Calculated properties

[rVV10] SiTe2 in P63/mmc (remark: doubtful): density of electronic states g(E) within roughly 0.2 eV on either side of the Fermi level = 0.610 states/eV per atom
[DFT (r2SCAN)] CaAg₂GeO₄ in I222, No. 23: density of electronic states g(E) within roughly 0.2 eV on either side of the Fermi level = 0.038 states/eV per atom
[DFT (LDA)] FePd3 in I4/mmm: density of electronic states g(E) within roughly 0.2 eV on either side of the Fermi level = 0.792 states/eV per atom, Fermi-surface average of vF = 2.966 10⁵ m/s, spin polarisation of the electronic states near the Fermi level = -38.70 %, Hill shear modulus = 79.37 GPa, E_Hill = 212.6 GPa, elastic constant C11 = 274.0 GPa
[DFT (r2SCAN)] Sn₄SiGe₃ in R3m, No. 160, +0.75% uniaxial strain parallel to [0001]: density of electronic states g(E) within roughly 0.2 eV on either side of the Fermi level = 0.102 states/eV per atom, energy difference ΔE with respect to the unstrained lattice = 0.464 meV per atom, uniaxial stress (tension positive) = 0.756 GPa
[WC] CoGe₂ in I4/mcm, No. 140: density of electronic states g(E) within roughly 0.2 eV on either side of the Fermi level = 0.439 states/eV per atom
[vdW-DF2] MnFe₄Co₄Ni in P4mm, No. 99, +3% uniaxial strain parallel to [110]: density of electronic states g(E) within roughly 0.2 eV on either side of the Fermi level = 1.186 states/eV per atom, spin polarisation of the electronic states near the Fermi level = -14.74 %, largest local spin magnetic moment μ_spin = 2.493 Bohr magnetons
[rMS-RPBEl] Y3Pd2In3 in P-62m, -0.8% biaxial strain in the (0001) plane: density of electronic states g(E) within roughly 0.2 eV on either side of the Fermi level = 0.612 states/eV per atom, energy difference ΔE with respect to the unstrained lattice = 1.255 meV per atom, avg. in-plane stress (+ = tension) = -0.853 GPa
[PBEsol+SOC] TiTaCr₄ in F4̄3m, No. 216: density of electronic states g(E) within roughly 0.2 eV on either side of the Fermi level = 0.653 states/eV per atom
[N12-SX] Ni₂Mo₂Si₃Ge in P4mm, No. 99: density of electronic states g(E) within roughly 0.2 eV on either side of the Fermi level = 0.506 states/eV per atom
[DFT (LDA)] V₄FeIr₅ in P4/mmm, No. 123 (remark: doubtful: the run may have ended in a false, metastable or unconverged electronic or spin state): density of electronic states g(E) within roughly 0.2 eV on either side of the Fermi level = 1.210 states/eV per atom, largest local spin magnetic moment μ_spin = 0.001 Bohr magnetons
[WC] MgLuCu2 in Fm-3m: density of electronic states g(E) within roughly 0.2 eV on either side of the Fermi level = 0.685 states/eV per atom, Fermi-surface average of vF = 5.353 10⁵ m/s
[DFT (PBEsol)] In₄SnC₂Se in P6̄m2, No. 187: density of electronic states g(E) within roughly 0.2 eV on either side of the Fermi level = 0.265 states/eV per atom
[rMS-RPBEl] SnTe₂ in P6₃mc, No. 186, +1.5% uniaxial strain parallel to [0001]: density of electronic states g(E) within roughly 0.2 eV on either side of the Fermi level = 0.438 states/eV per atom
[DFT (PBEsol)] D022 NbPd₃ in I4/mmm, No. 139: density of electronic states g(E) within roughly 0.2 eV on either side of the Fermi level = 0.467 states/eV per atom, Fermi-surface average of vF = 4.570 10⁵ m/s
[DFT (PBEsol)] NiCo2Ge2 in P4/mbm, at 5 GPa: density of electronic states g(E) within roughly 0.2 eV on either side of the Fermi level = 0.678 states/eV per atom
[DFT (PBEsol)] FeCo₃Pt in P2₁/m, No. 11: density of electronic states g(E) within roughly 0.2 eV on either side of the Fermi level = 0.948 states/eV per atom, spin polarisation of the electronic states near the Fermi level = -56.90 %, largest local spin magnetic moment μ_spin = 2.675 Bohr magnetons
[DFT (r2SCAN)] Pt₂NiSi₃ in R3m, No. 160: density of electronic states g(E) within roughly 0.2 eV on either side of the Fermi level = 0.369 states/eV per atom
[hybrid DFT (HSE06)] EuMg₅ in P6/mmm, No. 191: density of electronic states g(E) within roughly 0.2 eV on either side of the Fermi level = 0.522 states/eV per atom, spin polarisation of the electronic states near the Fermi level = -4.50 %, largest local spin magnetic moment μ_spin = 7.059 Bohr magnetons
[hybrid DFT (HSE06)] CdAg₃ in P6₃/mmc, No. 194, -0.75% isotropic strain within the (0001) plane: density of electronic states g(E) within roughly 0.2 eV on either side of the Fermi level = 0.190 states/eV per atom
[HISS] HfFe₂ in Fd3̄m, No. 227: density of electronic states g(E) within roughly 0.2 eV on either side of the Fermi level = 0.226 states/eV per atom, spin polarisation of the electronic states near the Fermi level = 97.42 %, largest local spin magnetic moment μ_spin = 3.031 Bohr magnetons
[hybrid DFT (HSE06)] CaAg₂Si₂ in I4/mmm, No. 139, +1.2% isotropic strain within the (100) plane: density of electronic states g(E) within roughly 0.2 eV on either side of the Fermi level = 0.247 states/eV per atom, energy difference ΔE with respect to the unstrained lattice = 2.946 meV per atom, avg. in-plane stress (+ = tension) = 1.895 GPa
[DFT (LDA)] Ti₄TaAl₅ in P4/mmm, No. 123: density of electronic states g(E) within roughly 0.2 eV on either side of the Fermi level = 0.795 states/eV per atom
[DFT (LDA)] orthorhombic CrB, [001], [010] shear strain component = +1.5%: density of electronic states g(E) within roughly 0.2 eV on either side of the Fermi level = 0.645 states/eV per atom, Fermi-surface average of vF = 3.505 10⁵ m/s, energy difference ΔE with respect to the unstrained lattice = 1.390 meV per atom, shear stress τ = 3.721 GPa
[rMS-RPBEl] WRuCu in I4mm, No. 107, -2% isotropic strain within the (110) plane: density of electronic states g(E) within roughly 0.2 eV on either side of the Fermi level = 0.892 states/eV per atom, Fermi-surface average of vF = 2.289 10⁵ m/s
[WC] Ta₆InBi in Pm3̄, No. 200: density of electronic states g(E) within roughly 0.2 eV on either side of the Fermi level = 1.224 states/eV per atom
[AM05] GeSi₄C in Imm2, No. 44, +2.4% uniaxial strain parallel to [010]: density of electronic states g(E) within roughly 0.2 eV on either side of the Fermi level = 0.033 states/eV per atom
[WC] Sc₄BSb₂ in I4/mmm, No. 139: density of electronic states g(E) within roughly 0.2 eV on either side of the Fermi level = 0.686 states/eV per atom
[DFT (PBEsol)] YSn2N3 in I4/mmm: density of electronic states g(E) within roughly 0.2 eV on either side of the Fermi level = 0.292 states/eV per atom
[DFT (r2SCAN)] Ti₆CoAu in I4/mmm, No. 139: density of electronic states g(E) within roughly 0.2 eV on either side of the Fermi level = 1.110 states/eV per atom, Hill shear modulus = 55.55 GPa, E_Hill = 146.9 GPa, elastic constant C11 = 212.9 GPa, elastic constant C12 = 97.04 GPa, elastic constant C13 = 118.4 GPa
[DFT (PBEsol)] In₃GeBi in P2₁/m, No. 11, at the lattice parameters of In₃SnBi (remark: doubtful): density of electronic states g(E) within roughly 0.2 eV on either side of the Fermi level = 0.323 states/eV per atom
[DFT (PBEsol)] Hf₂SiGe₃ in C2, No. 5: density of electronic states g(E) within roughly 0.2 eV on either side of the Fermi level = 0.315 states/eV per atom
[DFT (PBEsol)] ZrPd₂NiSi₄ in Pm, No. 6, +2.25% isotropic strain within the (100) plane: density of electronic states g(E) within roughly 0.2 eV on either side of the Fermi level = 0.385 states/eV per atom, energy difference ΔE with respect to the unstrained lattice = 8.414 meV per atom, avg. in-plane stress (+ = tension) = 4.229 GPa